{"formula": "interfacial Sn in the Ir(111)/Ti-TiN(111) coincidence interface (Ti-terminated TiN)", "case": "solute coverage 1 atom per 1.02 nm², 16:13 coincidence cell, 13.9° rotation, TiN strained 0.8% and 0.8%", "xc": "r²SCAN", "remark": "not checked against measurements; an idealized interface, with no sites tried inside the TiN; the conductor would break within itself first", "free-surface segregation energy from a substitutional site in bulk Ir (negative if bound) (solute on the Ir fracture surface) [eV]": -2.31}
{"formula": "Cu impurity at the coincidence-matched Ir(111)/bilayer-graphene heterointerface", "case": "one solute per 0.83 nm² of interface, 13:16 surface-cell match, rotation angle 13.9°, graphene under -0.5% and -0.5% in-plane strain", "xc": "r2SCAN+rVV10", "remark": "not checked against measurements; an idealized interface, with no sites tried inside the graphene", "free-surface segregation energy from a substitutional site in bulk Ir (negative if bound) (solute on the Ir fracture surface) [eV]": -0.38}
{"formula": "Ni segregant at the Ta-terminated Ir(111)/WC-type TaN(0001) coincidence interface", "case": "solute coverage 1 atom per 1.02 nm², 16:13 coincidence cell, 13.9° rotation, TaN strained 2.7% and 2.7%", "xc": "r²SCAN", "remark": "not checked against measurements; an idealized interface, with no sites tried inside the TaN; the host has moments that may be an artifact; the conductor would break within itself first", "free-surface segregation energy from a substitutional site in bulk Ir (negative if bound) (solute on the TaN fracture surface) [eV]": -0.49}